{"compound": "YHf4Ru5", "space_group": "P4/mmm", "method": "LDA", "calculated energy gap [eV]": 0.0}
{"compound": "orthorhombic ScTiGe4", "space_group": "Amm2", "method": "HSE06", "calculated energy gap [eV]": 0.0}
{"compound": "orthorhombic copper carbodiimide (CuCN2)", "space_group": "Cmcm", "method": "rMS-RPBEl", "calculated energy gap [eV]": 0.0}
{"compound": "orthorhombic TaNi5(1 0 0)", "space_group": "Cmmm", "system": "3.6 Å film", "method": "vdW-DF3-opt1", "calculated energy gap [eV]": 0.0}
{"compound": "Ni5Ga4Al", "space_group": "P4/mmm", "method": "HSE06", "calculated energy gap [eV]": 0.0}
{"compound": "hexagonal WPt3(0001)", "space_group": "P63/mmc", "system": "9.2 Å film", "method": "HSE06", "calculated energy gap [eV]": 0.0}
{"compound": "CsRb3Cd2Sn2Te8", "space_group": "P222", "method": "r²SCAN", "calculated energy gap [eV]": 1.2}
{"compound": "cubic Co6BSn2(1 1 1)", "space_group": "Fm-3m", "system": "8.6 Å film", "method": "PBEsol+DMFT", "calculated energy gap [eV]": 0.0}
{"compound": "monoclinic RhSbO4(0 1 0)", "space_group": "P21/c", "system": "4.6 Å film", "method": "MS-PBEl", "calculated energy gap [eV]": 1.4}
{"compound": "monoclinic Pd5AuIn6(0 0 1)", "space_group": "P2/m", "system": "14.0 Å film", "method": "HSE06", "calculated energy gap [eV]": 0.0}
{"compound": "tetragonal VSiSb(1 0 0)", "space_group": "P4/nmm", "system": "3.5 Å film", "method": "HSE06", "calculated energy gap [eV]": 0.3}
{"compound": "tetragonal PdAu8(1 1 0)", "space_group": "I4/mmm", "system": "6.1 Å film", "method": "HSE06", "calculated energy gap [eV]": 0.0}